Formula & Symmetry & System & Theory & Remark & Result \\
\hline
h-BN & P63/mmc & B on N's site, at the measured lattice, charge -1, spin 1/2, about C3v symmetry, nucleus: N with 3 B at 1.44 to 1.45 Å, 4.08 Å from the atom with the most spin, mean of 3 alike & DFT-HSE06 & - & isotropic part of the nitrogen-14 hyperfine tensor 0.40 MHz; nitrogen-14 anisotropic hyperfine parameter (A∥ − a)/2 0.22 MHz; quadrupolar coupling constant C$_Q$ for nitrogen-14 -0.14 MHz; asymmetry of the EFG tensor 0.03; atomic spin population (Voronoi partitioning) 0.004 electrons; p-orbital spin population in the atom's PAW sphere 0.002 electrons \\
Al/Co-terminated CoAl(110) with S at the transition state for inward diffusion & - & 1.5 S atoms/nm², between its most stable site on the surface and that 2.15 to 4.3 Å deep & rev-vdW-DF2 & the saddle leads to a state with a displaced host atom & maximum atomic displacement d$_{max}$ in the host 0.71 Å; energy cost of distorting the host lattice 4.28 eV \\
WSi2 & I4/mmm & He trapped at a vacancy of Si, He next to 9 Si and 5 W & DFT-r2SCAN & - & net Bader charge of helium -0.12 e; He Bader volume 4.8 Å^3 \\
a shorted capacitor of polar (Pca21) Hf0.5Zr0.5O2 (001) on Ti-ended TiN(111) and under Mo(110) & - & 8 cation planes thick, ordered alloy, rock-salt TiN and bcc Mo strained to fit the film, abrupt single-domain model, polarization counted from cubic fluorite, polarized toward the top interface, at the interface that the polarization points toward & r2SCAN+rVV10 & not checked against measurements & number of contacts per unit area between film O and electrode Mo atoms 11.4 per nm²; minimum d(O–Mo) across the interface (film O, electrode Mo) 2.12 Å; average O–Mo contact length (O in the film, Mo in the electrode) 2.19 Å; number of contacts per unit area between film Zr and electrode Mo atoms 13.9 per nm²; minimum d(Zr–Mo) across the interface (film Zr, electrode Mo) 2.78 Å; average Zr–Mo contact length (Zr in the film, Mo in the electrode) 3.17 Å \\
polar orthorhombic (Pca21) HfO2 with La on 3.12% of the cation sites and V on 3.12% of the cation sites & - & stress-free, one quasi-random Hf30LaVO64 cell, uniform polarization reversal through the tetragonal structure & r2SCAN+rVV10 & not checked against measurements; the tetragonal structure is distorted & polarization reversal barrier 50.6 meV per formula unit; energy offset of the reversed-polarization state from the starting state, without dopant migration -10.0 meV per formula unit; switched charge density along c divided by two (P$_s$) 48.9 μC/cm2 \\
aqueous cleavage of the Si-O bond of Si(CF$_3$)(OH)$_2$-OSiH$_3$ (a cluster model of a low-k film or a silane's monolayer) by H$_3$PO$_4$ & - & 3 further explicit waters, etchant at 1 mol/L, associative path & r2SCAN-D4/SMD//B3LYP-D4 & this method missed its lab check; in ωB97M-V/SMD it lies below a neighboring minimum, so is no barrier from that side & relative free energy of the second transition structure (H transfer) at 25 °C, with the sum of the isolated reactants set to zero 28.1 kJ mol⁻¹ \\
sphalerite-structure AlN:(Sr,Sn) with 12.5 at.% Sr and 12.5 at.% Sn relative to all cations & - & stress-free, one quasi-random Al36Sr6Sn6N48 cell & DFT (LDA) & not checked against measurements & total energy difference with respect to the wurtzite phase 37.3 meV per formula unit \\
Pd$_2$Si & P$\bar{6}$2m & rhenium impurity atoms dissolved, rich limits set by the pure elements or spontaneous vacancies, ignoring other compounds & DFT-r2SCAN & not checked against measurements; this route is in doubt & equilibrium interstitial diffusion activation energy Q in the Pd-rich limit, measured from its lowest-energy site 2.93 eV; equilibrium interstitial diffusion activation energy Q in the Si-rich limit, measured from its lowest-energy site 3.97 eV \\